DFT results

crystal & symmetry & system & functional & remark & result & expt. \\
\hline
D03 Fe₃Ga & - & FM state & LDA (VWN) & - & density of states within about 0.4 eV of the Fermi level 1.020 states/eV per atom; spin polarisation near the Fermi level -19.50 %; largest spin moment on one atom 2.346 μB & Fe3Ga (Fm-3m): ordered moment 2.18 μB (for Fe, 298 K, site D) \\
TaRuN2 & P-6 & - & optB88-vdW & - & density of states within about 0.4 eV of the Fermi level 0.691 states/eV per atom & - \\
MoReS₈W₂ & P6̄m2, no. 187 & shear strain of +4.5% between the [11̄00] and [0001] directions & GFN1-xTB (tight binding) & doubtful: it relaxed to a cell whose proportions differ from the given one's by over 8% & density of states within about 0.4 eV of the Fermi level 0.207 states/eV per atom; energy relative to the unstrained cell 0.850 meV/atom; shear stress 0.291 GPa & - \\
Hf2WSiO8 & I-4m2 & - & DFT-PBE & doubtful & density of states within about 0.4 eV of the Fermi level 0.448 states/eV per atom & - \\
Ge2Sc2Te5 & P-3m1 & P-3m1 order with 14% unlike pairs & rev-vdW-DF2 & - & density of states within about 0.4 eV of the Fermi level 0.220 states/eV per atom; energy relative to the P-3m1 order with 29% unlike pairs -10.22 meV/atom & - \\
Bi₂Se & P3̄m1, no. 164 & - & DFT (LDA) & - & density of states within about 0.4 eV of the Fermi level 0.459 states/eV per atom & - \\
Ta5MoN6 & P-6m2 & -1.2% biaxial strain in the (0001) plane & DFT-PBE & - & density of states within about 0.4 eV of the Fermi level 0.186 states/eV per atom & - \\
IrMoO₅ & Pmma, no. 51 & shear strain of +3.6% between the [001] and [010] directions & optB88-vdW & - & density of states within about 0.4 eV of the Fermi level 0.401 states/eV per atom; energy relative to the unstrained cell 3.055 meV/atom; shear stress 2.316 GPa & - \\
Mo₃S₄Te₄W & Pm, no. 6 & - & r²SCAN+D3(BJ) & - & density of states within about 0.4 eV of the Fermi level 0.288 states/eV per atom & - \\
Mo₂NbSe₈W & P3m1, no. 156 & - & r²SCAN+rVV10 & - & density of states within about 0.4 eV of the Fermi level 0.205 states/eV per atom & - \\
Mg2LaNi9 & R-3m & -0.5% biaxial strain in the (0001) plane & optB88-vdW & - & density of states within about 0.4 eV of the Fermi level 0.989 states/eV per atom; largest spin moment on one atom 0.202 μB & - \\
PdNi & Fd-3m & - & DFT (LDA) & - & density of states within about 0.4 eV of the Fermi level 1.525 states/eV per atom; spin polarisation near the Fermi level -56.52 %; largest spin moment on one atom 0.807 μB & - \\
AlAs₄B₃ & C2/m, no. 12 & - & DFT (LDA) & - & density of states within about 0.4 eV of the Fermi level 0.073 states/eV per atom & - \\
Co2NiSi6 & Cmcm & - & DFT (LDA) & - & density of states within about 0.4 eV of the Fermi level 0.260 states/eV per atom & - \\
CuSb₃Zr₅ & P6₃/mcm, no. 193 & - & AM05 & - & density of states within about 0.4 eV of the Fermi level 0.615 states/eV per atom & - \\
Se₄TaZr & P3̄m1, no. 164 & in the TaMoSe₄ lattice & DFT (LDA) & - & density of states within about 0.4 eV of the Fermi level 0.641 states/eV per atom & - \\
C₇Mo₆W & Cm, no. 8 & - & revPBE & - & density of states within about 0.4 eV of the Fermi level 0.221 states/eV per atom & - \\
AsOTa & C2/m, no. 12 & - & DFT-PBEsol & - & density of states within about 0.4 eV of the Fermi level 0.293 states/eV per atom & - \\
AgSe & C2/c, no. 15 & - & DFT-PBEsol & - & density of states within about 0.4 eV of the Fermi level 0.371 states/eV per atom & - \\
S₇SeSn₃V & P3m1, no. 156 & - & rev-vdW-DF2 & - & density of states within about 0.4 eV of the Fermi level 0.305 states/eV per atom; spin polarisation near the Fermi level 68.66 %; largest spin moment on one atom 1.235 μB & - \\
Nb₄Ru₈TaTi₃ & P4mm, no. 99 & +1% biaxial (100) strain at constant perpendicular cell length & DFT-PBE & - & density of states within about 0.4 eV of the Fermi level 0.798 states/eV per atom; mean in-plane stress, positive in tension 5.010 GPa & - \\
S₈TaW₃ & Cm, no. 8 & +2% biaxial (100) strain at constant perpendicular cell length & PBE+D3(BJ) & doubtful & density of states within about 0.4 eV of the Fermi level 0.217 states/eV per atom & - \\
TaWSe4 & P-3m1 & +0.8% uniaxial strain along [1-100] & PBE+D3(BJ) & - & density of states within about 0.4 eV of the Fermi level 0.352 states/eV per atom; energy relative to the unstrained cell 0.634 meV/atom; uniaxial stress, positive in tension 1.286 GPa & - \\
S₆Se₂SnW₃ & Pm, no. 6 & +3% biaxial (001) strain at constant perpendicular cell length & rev-vdW-DF2 & - & density of states within about 0.4 eV of the Fermi level 0.185 states/eV per atom & - \\
Ti3V3Al2C4 & P3m1 & - & WC & - & density of states within about 0.4 eV of the Fermi level 0.435 states/eV per atom & - \\
MoSe₈TaW₂ & Pmm2, no. 25 & - & GFN1-xTB (tight binding) & - & density of states within about 0.4 eV of the Fermi level 0.288 states/eV per atom; shear modulus (Hill average) 32.58 GPa; Young's modulus (Hill average) 81.35 GPa & - \\
HfN₃Zr₂ & C2/m, no. 12 & - & DFT-r2SCAN & - & density of states within about 0.4 eV of the Fermi level 0.307 states/eV per atom; energy relative to the P2/m order -3.545 meV/atom & - \\
PtSSe & P3m1, no. 156 & P3m1 ordered phase, 25% dissimilar pairs & DFT (LDA) & - & density of states within about 0.4 eV of the Fermi level 0.222 states/eV per atom & - \\
Nb₃Se₇TeW & P3m1, no. 156 & - & PBE+SOC & doubtful & density of states within about 0.4 eV of the Fermi level 0.588 states/eV per atom & - \\
Cu₅In₃O₄ & C2/m, no. 12 & under an applied pressure of 15 GPa & DFT-PBEsol & - & density of states within about 0.4 eV of the Fermi level 0.272 states/eV per atom & - \\
C₂NbSi & P3m1, no. 156 & P3m1 ordered phase, 38% dissimilar pairs & DFT-PBE & - & density of states within about 0.4 eV of the Fermi level 0.399 states/eV per atom & - \\
Ag2GeO3 & Cmc21 & - & DFT-PBEsol & doubtful & density of states within about 0.4 eV of the Fermi level 0.068 states/eV per atom & - \\